Calculated properties

Q: What does PBEsol give for SnSi5C6 [P3m1]?
A: The lattice constant a is 3.160 Å, the lattice constant c is 15.58 Å, the density is 4.083 g/cm³, the mean distance to the nearest neighbour is 1.897 Å, the shortest distance from Si to its first shell of neighbours is 1.842 Å and the longest distance from Si to its first shell of neighbours is 1.927 Å.

Task: estimate the PBE+U result for rhombohedral PbCd₂V₂O₈ [R-3m].
Answer: lattice constant a 5.804 Å and lattice constant c 18.46 Å

Q: What does PBE+D3(BJ) give for WMo3S8 [Imm2] (+0.5% biaxial strain in the (010) plane)?
A: The lattice constant a is 3.166 Å, the lattice constant b is 24.12 Å, the lattice constant c is 5.483 Å, the density is 5.775 g/cm³, the mean distance to the nearest neighbour is 2.403 Å and the shortest distance from S to its first shell of neighbours is 2.402 Å.

Q: What does PBE give for BaAl2HfO6 [P4/mmm] (at 6 GPa)?
A: The lattice constant a is 3.730 Å, the lattice constant c is 7.429 Å, the density is 7.482 g/cm³, the mean distance to the nearest neighbour is 1.991 Å and the mean distance from the Ba site to its 12 nearest neighbours is 2.773 Å.

Q: What does PBE give for rhombohedral PbFe₂SnO₆ [R3]?
A: The lattice constant a is 5.460 Å, the lattice constant c is 14.40 Å, the density is 7.150 g/cm³, the mean distance to the nearest neighbour is 2.023 Å, the shortest distance from Pb to its first shell of neighbours is 2.453 Å and the longest distance from Pb to its first shell of neighbours is 2.620 Å.

Task: estimate the PBE result for Ge2BiSb3Te8 [R3m].
Answer: lattice constant a 4.332 Å, lattice constant c 80.38 Å, density 6.636 g/cm³, mean distance to the nearest neighbour 3.024 Å, shortest distance from Bi to its first shell of neighbours 3.083 Å and longest distance from Bi to its first shell of neighbours 3.359 Å

Q: What does PBEsol give for TiCr3Al2C2 [P3m1] (-2.4% uniaxial strain along [11-20])?
A: The lattice constant a is 2.856 Å, the lattice constant c is 12.90 Å, the density is 5.208 g/cm³, the mean distance to the nearest neighbour is 2.123 Å, the shortest distance from Al to its first shell of neighbours is 2.628 Å and the longest distance from Al to its first shell of neighbours is 2.856 Å.

As measured, BN (h-BN, P63/mmc) at ambient pressure has a = 2.504, c = 6.66 Å (298 K, X-ray structural analysis). As measured, BN (hexagonal, P63/mmc) at ambient pressure has a density of 2.25 g/cm³ (theoretical).
Task: estimate the rev-vdW-DF2 result for hexagonal boron nitride (at a pressure of 3 GPa).
Answer: lattice constant a 2.503 Å, lattice constant c 6.168 Å, density 2.463 g/cm³, mean distance to the nearest neighbour 1.445 Å, shortest distance from N to its first shell of neighbours 1.445 Å and longest distance from N to its first shell of neighbours 1.445 Å

In the lab, HfSe2 (P-3m1) at ambient pressure shows a density of 7.46 g/cm³. In the lab, HfSe2 (hexagonal, P-3m1) at ambient pressure shows a = 3.745, c = 6.16 Å.
Q: What does PBE+D3(BJ) give for 1T-hafnium(IV) selenide [P-3m1] (at a pressure of 2 GPa)?
A: The lattice constant a is 3.676 Å, the lattice constant c is 5.899 Å, the density is 8.091 g/cm³, the mean distance to the nearest neighbour is 2.655 Å, the shortest distance from Se to its first shell of neighbours is 2.655 Å and the longest distance from Se to its first shell of neighbours is 2.655 Å.

Task: estimate the PBE result for orthorhombic lead ferrotantalate (Pb₂FeTaO₆) [Pmm2] ((010) plane strained biaxially by -2%) (remark: not the ground state).
Answer: lattice constant a 3.902 Å, lattice constant b 8.408 Å, lattice constant c 3.985 Å, density 9.491 g/cm³, mean distance to the nearest neighbour 2.072 Å and shortest distance from Pb to its first shell of neighbours 2.541 Å

Task: estimate the PBE result for a sheet of MoReS4.
Answer: lattice constant a 3.144 Å, lattice constant b 5.564 Å, mean distance to the nearest neighbour 2.397 Å and height between the outermost atoms 3.265 Å

Q: What does PBE give for BaSrTi2O6 [Amm2] (-1.5% uniaxial strain along [010])?
A: The lattice constant a is 3.958 Å, the lattice constant b is 7.800 Å, the lattice constant c is 8.424 Å, the density is 5.320 g/cm³, the mean distance to the nearest neighbour is 2.058 Å and the shortest distance from Ba to its first shell of neighbours is 2.744 Å.

Q: What does r2SCAN give for monoclinic SnGeSb₂TeSe₄ [Cm]?
A: The lattice constant a is 13.26 Å, the lattice constant b is 5.927 Å, the lattice constant c is 9.262 Å, the density is 5.582 g/cm³, the mean distance to the nearest neighbour is 2.683 Å and the β of the conventional cell is 134.1 °.

Q: What does PBE+D3(BJ) give for monoclinic ordered TiCl₁.₅I₁.₅ [Pm] (+1.5% strain applied along the [010] axis)?
A: The lattice constant a is 6.344 Å, the lattice constant b is 6.022 Å, the lattice constant c is 6.953 Å, the density is 4.066 g/cm³, the mean distance to the nearest neighbour is 2.541 Å and the shortest distance from I to its first shell of neighbours is 2.743 Å.

Q: What does PBE+D3(BJ) give for trigonal NbWMo₂S₈ [P3m1]?
A: The lattice constant a is 3.187 Å, the lattice constant c is 24.01 Å, the density is 5.702 g/cm³, the mean distance to the nearest neighbour is 2.417 Å, the shortest distance from Nb to its first shell of neighbours is 2.441 Å and the longest distance from Nb to its first shell of neighbours is 2.442 Å.

Task: estimate the PBEsol result for orthorhombic Mn₂Fe₃Ni₇ [Fmmm] ((001) plane strained biaxially by +0.5%).
Answer: lattice constant a 4.988 Å, lattice constant b 7.034 Å, lattice constant c 14.95 Å, density 8.716 g/cm³, mean distance to the nearest neighbour 2.467 Å and shortest distance from Mn to its first shell of neighbours 2.488 Å

Task: estimate the PBE result for trigonal Hg₄Zn₄S₇Se [P3m1] (-1.5% strain applied along the [0001] axis).
Answer: lattice constant a 4.069 Å, lattice constant c 26.45 Å, density 5.987 g/cm³, mean distance to the nearest neighbour 2.444 Å, shortest distance from Zn to its first shell of neighbours 2.335 Å and longest distance from Zn to its first shell of neighbours 2.483 Å

Task: estimate the r2SCAN result for In2Sb2Se3Te3 [Imm2] (-1% uniaxial strain along [001]).
Answer: lattice constant a 4.264 Å, lattice constant b 5.994 Å, lattice constant c 22.21 Å, density 6.393 g/cm³, mean distance to the nearest neighbour 2.909 Å and shortest distance from Te to its first shell of neighbours 2.994 Å

Q: What does PBEsol give for orthorhombic Li₂FeO₃ [Cmc2₁] ((100) plane strained biaxially by +2%)?
A: The lattice constant a is 8.884 Å, the lattice constant b is 5.711 Å, the lattice constant c is 5.128 Å, the density is 3.005 g/cm³, the mean distance to the nearest neighbour is 1.824 Å and the shortest distance from Li to its first shell of neighbours is 1.975 Å.

Q: What does rev-vdW-DF2 give for trigonal WMoSe₂Te₂ [P3m1] (+0.8% strain applied along the [1-100] axis)?
A: The lattice constant a is 3.437 Å, the lattice constant c is 27.08 Å, the density is 8.345 g/cm³, the mean distance to the nearest neighbour is 2.614 Å, the shortest distance from Mo to its first shell of neighbours is 2.555 Å and the longest distance from Mo to its first shell of neighbours is 2.727 Å.

Q: What does PBE+D3(BJ) give for trigonal Ta₂Mo₂S₇Se [P3m1]?
A: The lattice constant a is 3.243 Å, the lattice constant c is 24.19 Å, the density is 6.460 g/cm³, the mean distance to the nearest neighbour is 2.444 Å, the shortest distance from Se to its first shell of neighbours is 2.529 Å and the longest distance from Se to its first shell of neighbours is 2.529 Å.

Task: estimate the PBEsol result for orthorhombic Ga₄As₃Bi [Pmm2].
Answer: lattice constant a 4.111 Å, lattice constant b 8.244 Å, lattice constant c 5.829 Å, density 5.990 g/cm³, mean distance to the nearest neighbour 2.488 Å and shortest distance from As to its first shell of neighbours 2.442 Å

Task: estimate the PBE+U result for trigonal AgHgVF₆ [P-31c].
Answer: lattice constant a 5.823 Å and lattice constant c 9.342 Å

Q: What does PBEsol give for orthorhombic Fe₂PtPd₃Ni₂ [Amm2] (+2.4% strain applied along the [010] axis)?
A: The lattice constant a is 3.623 Å, the lattice constant b is 7.712 Å, the lattice constant c is 7.496 Å, the density is 11.79 g/cm³, the mean distance to the nearest neighbour is 2.570 Å and the shortest distance from Pd to its first shell of neighbours is 2.571 Å.